Calculated properties

Calculations on Eu2SF2 [No. 164] with r2SCAN+rVV10 yield a volume of 19.6 Å³/atom.

Calculations on B3O4F [No. 29] with r2SCAN yield a volume of 8.2 Å³/atom.